When a Zr-on-Ga substitution (Zr_{Ga}) in gallium antimonide (GaSb) is calculated with DD-RSH-CAM, the nearest-neighbor Zr-Sb distance (charge state +1) is 2.87 angstrom, the Δr(Zr) from the lattice site, q = +1 is 2.45 angstrom, the nearest-neighbor Zr-Ga distance (charge state 0) is 2.83 angstrom, the Δr(Zr) from the lattice site, q = 0 is 2.45 angstrom, the nearest-neighbor Zr-Ga distance (charge state -1) is 2.83 angstrom and the Δr(Zr) from the lattice site, q = -1 is 2.46 angstrom.